hexagonal CaMg3Cu3(0001) surface (P6_3/m, #176), 4.2 Å film by SG4 (remark: doubtful) => density of states N(E) averaged over approximately E_F ± 0.2 eV 0.444 states/eV per atom
tetragonal CaRhNiSi2 (I-4m2, #119) by DFT (LDA) => density of states N(E) averaged over approximately E_F ± 0.2 eV 0.579 states/eV per atom
tetragonal Ti4MoN4(100) surface (I4/m, #87), 13.2 Å film by DFT-PBEsol => density of states N(E) averaged over approximately E_F ± 0.2 eV 0.461 states/eV per atom
monoclinic HfNbTi2C4(010) surface (Cm, #8), 6.3 Å film by r2SCAN+D3(BJ)-ATM => density of states N(E) averaged over approximately E_F ± 0.2 eV 0.445 states/eV per atom
tetragonal U2W(100) surface (I4/mmm, #139), 8.5 Å film by r2SCAN+SOC => density of states N(E) averaged over approximately E_F ± 0.2 eV 2.137 states/eV per atom
tetragonal Fe5CoNi4 (P4/mmm, #123) by DFT-r2SCAN => density of states N(E) averaged over approximately E_F ± 0.2 eV 0.645 states/eV per atom, spin polarization around the Fermi energy -59.83 %, largest on-site spin moment 2.957 μB
monoclinic Fe5Pd7(100) surface (C2/m, #12), 13.2 Å film by DFT-r2SCAN => density of states N(E) averaged over approximately E_F ± 0.2 eV 0.680 states/eV per atom, spin polarization around the Fermi energy -59.55 %, largest on-site spin moment 3.468 μB
FeSi2 (Fm-3m), (110) surface, 9.4 Å film by r2SCAN+rVV10 => density of states N(E) averaged over approximately E_F ± 0.2 eV 0.654 states/eV per atom
monoclinic IrCo2 (C2/m, #12) by DFT-PBEsol => density of states N(E) averaged over approximately E_F ± 0.2 eV 1.333 states/eV per atom, spin polarization around the Fermi energy 7.80 %, largest on-site spin moment 1.535 μB
AuCu (I41/amd) by HSEsol+SOC => density of states N(E) averaged over approximately E_F ± 0.2 eV 0.236 states/eV per atom, average Fermi velocity 12.99 10⁵ m/s
Pt3TeSe5 (R3) by r2SCAN+D3(BJ) => density of states N(E) averaged over approximately E_F ± 0.2 eV 0.204 states/eV per atom
LaPdAuIn (R3m), (11-20) surface, 4.7 Å film by optB88-vdW => density of states N(E) averaged over approximately E_F ± 0.2 eV 0.571 states/eV per atom